Calculated properties

We ran HSE06 on ordered SrYAuSe1.5S1.5 (#6) and found that its volumetric mass density is 5.949 g/cc, its average distance from each atom to its closest neighbor is 2.722 Å, its lattice parameter along the a axis is 8.415 Å, its cell parameter along the b axis is 4.077 Å, its lattice parameter c is 9.076 Å and its cell angle beta (conventional cell) is 104.5 deg.

We ran PBEsol on Rh3Cu5 (#65) and found that its volumetric mass density is 10.54 g/cc, its average distance from each atom to its closest neighbor is 2.566 Å, its lattice parameter along the a axis is 7.263 Å, its cell parameter along the b axis is 7.392 Å, its lattice parameter c is 3.678 Å and its average bond length from Cu to its 12 closest atoms is 2.592 Å.

We ran HSE06 on Pb2Sb2O4ICl (Amm2) and found that its volumetric mass density is 6.947 g/cc, its average distance from each atom to its closest neighbor is 2.416 Å, its lattice parameter along the a axis is 5.480 Å, its cell parameter along the b axis is 5.739 Å, its lattice parameter c is 13.44 Å and its average bond length from I to its 20 closest atoms is 3.781 Å.

We ran HSE06+D3 on ordered P2Se1.5S1.5 (#4) and found that its volumetric mass density is 2.975 g/cc, its average distance from each atom to its closest neighbor is 2.161 Å, its lattice parameter along the a axis is 4.565 Å, its cell parameter along the b axis is 10.22 Å, its lattice parameter c is 10.93 Å and its cell angle beta (conventional cell) is 90.54 deg.

We ran r²SCAN on Hf4Zr4Ir4Co3Ni (#215) (remark: not the ground state) and found that its volumetric mass density is 12.67 g/cc, its average distance from each atom to its closest neighbor is 2.806 Å, its lattice parameter along the a axis is 6.487 Å, its average bond length from Co to its 8 closest atoms is 2.811 Å and its average bond length from Ni to its 8 closest atoms is 2.803 Å.

We ran r²SCAN on ordered In0.6Ga0.4As0.4P0.2Sb0.4 (#5) and found that its volumetric mass density is 5.377 g/cc, its average distance from each atom to its closest neighbor is 2.571 Å, its lattice parameter along the a axis is 6.068 Å, its cell parameter along the b axis is 30.47 Å, its lattice parameter c is 6.068 Å and its cell angle beta (conventional cell) is 90.00 deg.

We ran r²SCAN on La2Ru2Ir2AsP3 (C2) and found that its volumetric mass density is 9.322 g/cc, its average distance from each atom to its closest neighbor is 2.513 Å, its lattice parameter along the a axis is 5.659 Å, its cell parameter along the b axis is 11.48 Å, its lattice parameter c is 5.659 Å and its cell angle beta (conventional cell) is 90.07 deg.

When Li4SnPbI8 (#2) is calculated with PBEsol, the volumetric mass density is 4.893 g/cc, the average distance from each atom to its closest neighbor is 2.918 Å, the lattice parameter along the a axis is 8.169 Å, the cell parameter along the b axis is 8.548 Å, the lattice parameter c is 8.558 Å and the average bond length from Sn to its 6 closest atoms is 3.158 Å.

When Pd2Cu7Al2Sn (#44) is calculated with PBEsol, the volumetric mass density is 8.769 g/cc, the average distance from each atom to its closest neighbor is 2.563 Å, the lattice parameter along the a axis is 3.738 Å, the cell parameter along the b axis is 11.42 Å, the lattice parameter c is 7.368 Å and the average bond length from Sn to its 12 closest atoms is 2.696 Å.

When Ta3MoC4 (Pm-3m) is calculated with r²SCAN, the volumetric mass density is 12.99 g/cc, the average distance from each atom to its closest neighbor is 2.222 Å, the lattice parameter along the a axis is 4.444 Å, the average bond length from Ta to its 6 closest atoms is 2.222 Å and the average bond length from Mo to its 6 closest atoms is 2.222 Å.

We ran HSE06 on Zr3Pd4SbPAs2 (#42) and found that its volumetric mass density is 7.418 g/cc, its average distance from each atom to its closest neighbor is 2.592 Å, its lattice parameter along the a axis is 8.578 Å, its cell parameter along the b axis is 8.808 Å, its lattice parameter c is 11.88 Å and its average bond length from Sb to its 4 closest atoms is 2.698 Å.

We ran r²SCAN on ordered Zn1.5Hg0.5V2O7 (#5) and found that its volumetric mass density is 4.856 g/cc, its average distance from each atom to its closest neighbor is 1.771 Å, its lattice parameter along the a axis is 10.48 Å, its cell parameter along the b axis is 8.543 Å, its lattice parameter c is 6.885 Å and its cell angle beta (conventional cell) is 113.8 deg.

We ran r²SCAN on Zn3Cd3SeSTe4 (Cm) and found that its volumetric mass density is 5.509 g/cc, its average distance from each atom to its closest neighbor is 2.585 Å, its lattice parameter along the a axis is 18.96 Å, its cell parameter along the b axis is 4.355 Å, its lattice parameter c is 8.661 Å and its cell angle beta (conventional cell) is 103.2 deg.

When K3MgZn2As3O12 (#5) is calculated with HSE06, the volumetric mass density is 3.102 g/cc, the average distance from each atom to its closest neighbor is 1.871 Å, the lattice parameter along the a axis is 17.67 Å, the cell parameter along the b axis is 7.878 Å, the lattice parameter c is 5.585 Å and the cell angle beta (conventional cell) is 108.4 deg.

We ran r²SCAN+D3(BJ) on ordered HfTe1.75S0.25 (#156) and found that its volumetric mass density is 7.547 g/cc, its average distance from each atom to its closest neighbor is 2.766 Å, its lattice parameter along the a axis is 7.850 Å, its lattice parameter c is 6.757 Å, its average bond length from S to its 3 closest atoms is 2.542 Å and its average bond length from Te to its 3 closest atoms is 2.881 Å.

We ran r²SCAN on CaAgAuSiS4 (C2) and found that its volumetric mass density is 4.651 g/cc, its average distance from each atom to its closest neighbor is 2.291 Å, its average bond length from Au to its 2 closest atoms is 2.327 Å and its average bond length from Ag to its 2 closest atoms is 2.468 Å.

We ran r²SCAN on ScTi3Ni8 (#160) and found that its volumetric mass density is 7.260 g/cc, its average distance from each atom to its closest neighbor is 2.469 Å, its lattice parameter along the a axis is 4.736 Å, its lattice parameter c is 23.25 Å and its average bond length from Ni to its 6 closest atoms is 2.370 Å.

When ordered Mg0.5Zn0.25Cd0.25Te0.125S0.125Se0.75 (#8) is calculated with r²SCAN, the volumetric mass density is 4.294 g/cc, the average distance from each atom to its closest neighbor is 2.524 Å, the lattice parameter along the a axis is 15.51 Å, the cell parameter along the b axis is 4.200 Å, the lattice parameter c is 14.59 Å and the cell angle beta (conventional cell) is 117.9 deg.

When ordered Cd0.4Zn0.6Se0.2S0.2Te0.6 (#8) is calculated with r²SCAN, the volumetric mass density is 5.432 g/cc, the average distance from each atom to its closest neighbor is 2.566 Å, the lattice parameter along the a axis is 35.25 Å, the cell parameter along the b axis is 4.288 Å, the lattice parameter c is 7.418 Å and the cell angle beta (conventional cell) is 94.10 deg.

When BaCa3Zn4Sn4 (C2/m) is calculated with PBEsol, the volumetric mass density is 5.467 g/cc, the average distance from each atom to its closest neighbor is 2.865 Å, the lattice parameter along the a axis is 18.12 Å, the cell parameter along the b axis is 4.640 Å, the lattice parameter c is 7.942 Å and the cell angle beta (conventional cell) is 115.3 deg.

When Sr3Li2AuSn3 (#155) is calculated with r²SCAN, the volumetric mass density is 5.518 g/cc, the average distance from each atom to its closest neighbor is 3.053 Å, the lattice parameter along the a axis is 8.618 Å, the lattice parameter c is 11.65 Å, the average bond length from Li to its 3 closest atoms is 2.878 Å and the average bond length from Au to its 3 closest atoms is 2.862 Å.

When Al3InAsSb3 (Cm) is calculated with r²SCAN, the volumetric mass density is 4.550 g/cc, the average distance from each atom to its closest neighbor is 2.577 Å, the lattice parameter along the a axis is 8.708 Å, the cell parameter along the b axis is 8.688 Å, the lattice parameter c is 7.506 Å and the cell angle beta (conventional cell) is 125.2 deg.

When Fr3Y2LuS6 (C2/m) is calculated with HSE06, the volumetric mass density is 5.704 g/cc, the average distance from each atom to its closest neighbor is 2.943 Å, the lattice parameter along the a axis is 7.071 Å, the cell parameter along the b axis is 12.25 Å, the lattice parameter c is 8.498 Å and the cell angle beta (conventional cell) is 106.1 deg.

When Nb3VMo2Si4 (Amm2) is calculated with r²SCAN, the volumetric mass density is 7.071 g/cc, the average distance from each atom to its closest neighbor is 2.487 Å, the lattice parameter along the a axis is 3.470 Å, the cell parameter along the b axis is 9.338 Å, the lattice parameter c is 9.188 Å and the average bond length from Nb to its 6 closest atoms is 2.624 Å.